(100) YbGa2Al2 surface in I4/mmm, 6.2 Å film
functional: DFT-PBEsol
remark: doubtful
density of states N(E) averaged over approximately EF ± 0.2 eV: 2.091 states/eV per atom

AgCu3 in Imma
functional: DFT-PBEsol
density of states N(E) averaged over approximately EF ± 0.2 eV: 0.287 states/eV per atom

TiTaMn in I4mm, (100) surface, 10.6 Å film
functional: DFT-r2SCAN
density of states N(E) averaged over approximately EF ± 0.2 eV: 0.679 states/eV per atom
spin polarization near the Fermi level: 8.10 %
maximum local spin moment: 4.163 μ_B

(110) RhPt2Al3 surface in P4/mmm, 4.1 Å film
functional: DFT-r2SCAN
density of states N(E) averaged over approximately EF ± 0.2 eV: 0.550 states/eV per atom

(11-20) Fe2Co surface in P-3m1, 7.9 Å film
functional: DFT-HSE06
density of states N(E) averaged over approximately EF ± 0.2 eV: 0.278 states/eV per atom
spin polarization near the Fermi level: -18.52 %
maximum local spin moment: 3.266 μ_B

(001) HfCoSi surface in Pnma, 7.0 Å film
functional: DFT (LDA)
density of states N(E) averaged over approximately EF ± 0.2 eV: 0.936 states/eV per atom

Mn5Co in P-62m, (10-10) surface, 11.1 Å film
functional: DFT-PBEsol
remark: doubtful
density of states N(E) averaged over approximately EF ± 0.2 eV: 1.095 states/eV per atom
spin polarization near the Fermi level: 7.19 %
maximum local spin moment: 3.309 μ_B

BaAsF in Cmcm
functional: DFT (LDA)
remark: doubtful
density of states N(E) averaged over approximately EF ± 0.2 eV: 0.169 states/eV per atom

(11-20) VPdS2 surface in P-6m2, 9.2 Å film
functional: DFT-HSE06
density of states N(E) averaged over approximately EF ± 0.2 eV: 0.401 states/eV per atom

(010) ZrPd2Si2 surface in Cmc21, 16.8 Å film
functional: GAM
density of states N(E) averaged over approximately EF ± 0.2 eV: 0.484 states/eV per atom

Ti2ZrMoC4 in R3m, (11-20) surface, 4.7 Å film
functional: r²SCAN+D3(BJ)
density of states N(E) averaged over approximately EF ± 0.2 eV: 0.458 states/eV per atom

(10-10) MgY3N surface in R-3c, 7.9 Å film
functional: r²SCAN+D3(BJ)
density of states N(E) averaged over approximately EF ± 0.2 eV: 0.823 states/eV per atom

(010) CuInGa3 surface in P21/m, 5.8 Å film
functional: DFT-PBEsol
density of states N(E) averaged over approximately EF ± 0.2 eV: 0.406 states/eV per atom

(10-10) MgZn2-type Mg2Eu surface, 10.8 Å film
functional: DFT-HSE06
density of states N(E) averaged over approximately EF ± 0.2 eV: 0.614 states/eV per atom
spin polarization near the Fermi level: 11.62 %
maximum local spin moment: 7.193 μ_B

ScIrBi in F-43m
functional: DFT (LDA)
density of states N(E) averaged over approximately EF ± 0.2 eV: 0.859 states/eV per atom
mean Fermi velocity ⟨vF⟩: 3.856 10⁵ m/s

HfTiNbPd in P4mm, (110) surface, 11.5 Å film
functional: DFT-r2SCAN
density of states N(E) averaged over approximately EF ± 0.2 eV: 1.122 states/eV per atom

GeSi3C in R-3m, (11-20) surface, 7.2 Å film
functional: DFT (LDA)
density of states N(E) averaged over approximately EF ± 0.2 eV: 0.271 states/eV per atom

Sc6Ru5Co in Immm, (001) surface, 6.7 Å film
functional: vdW-DF-cx
density of states N(E) averaged over approximately EF ± 0.2 eV: 1.199 states/eV per atom

(010) Ti3AuAl2 surface in Cmmm, 17.6 Å film
functional: DFT-r2SCAN
density of states N(E) averaged over approximately EF ± 0.2 eV: 1.068 states/eV per atom

(010) Ba2CoN2 surface in C2/m, 11.2 Å film
functional: DFT-r2SCAN
remark: doubtful: the cells may be in different spin or electronic states, so their differences needn't come from the stated change
density of states N(E) averaged over approximately EF ± 0.2 eV: 0.375 states/eV per atom
spin polarization near the Fermi level: -40.16 %
maximum local spin moment: 1.118 μ_B

(010) Ni3Cu7 surface in C2/m, 7.1 Å film
functional: DFT (LDA)
density of states N(E) averaged over approximately EF ± 0.2 eV: 0.775 states/eV per atom

VSn2Se6 in R-3, 2D sheet, 1 layer
functional: DFT-r2SCAN
remark: not the ground state; doubtful
density of states N(E) averaged over approximately EF ± 0.2 eV: 0.343 states/eV per atom

(110) Co2NiAg surface in P4mm, 7.3 Å film
functional: DFT-PBEsol
density of states N(E) averaged over approximately EF ± 0.2 eV: 1.004 states/eV per atom
spin polarization near the Fermi level: -67.93 %
maximum local spin moment: 1.819 μ_B

BaLaTe2 in R-3m
functional: DFT-PBEsol
density of states N(E) averaged over approximately EF ± 0.2 eV: 0.503 states/eV per atom
mean Fermi velocity ⟨vF⟩: 5.051 10⁵ m/s

(100) LaAuZn2In surface in I-4m2, 8.7 Å film
functional: DFT-HSE06
remark: doubtful
density of states N(E) averaged over approximately EF ± 0.2 eV: 0.386 states/eV per atom

Zr2PdAl, (110) thin film, about 11 Å thick, with In for the outermost Al
functional: DFT-PBEsol
density of states N(E) averaged over approximately EF ± 0.2 eV: 0.758 states/eV per atom

Nb5Se2 in I4/mmm, 2D sheet, 2 layers
functional: MS-B86bl
density of states N(E) averaged over approximately EF ± 0.2 eV: 0.753 states/eV per atom

(110) IrNiCuAl surface in F-43m, 8.2 Å film
functional: DFT-HSE06
density of states N(E) averaged over approximately EF ± 0.2 eV: 0.363 states/eV per atom

(001) Fe3Si4 surface in C2/m, 13.3 Å film
functional: DFT-PBEsol
density of states N(E) averaged over approximately EF ± 0.2 eV: 0.791 states/eV per atom
spin polarization near the Fermi level: -12.96 %
maximum local spin moment: 1.566 μ_B

NbTi2SnS8 in C2, 2D sheet, 2 layers
functional: DFT-r2SCAN
density of states N(E) averaged over approximately EF ± 0.2 eV: 0.343 states/eV per atom

(110) Mn2CoSn surface in F-43m, 4.2 Å film
functional: DFT-r2SCAN
density of states N(E) averaged over approximately EF ± 0.2 eV: 0.590 states/eV per atom
spin polarization near the Fermi level: -7.41 %
maximum local spin moment: 3.934 μ_B

(100) Cu5Al2Si surface in I4/mmm, 3.8 Å film
functional: DFT-r2SCAN
density of states N(E) averaged over approximately EF ± 0.2 eV: 0.433 states/eV per atom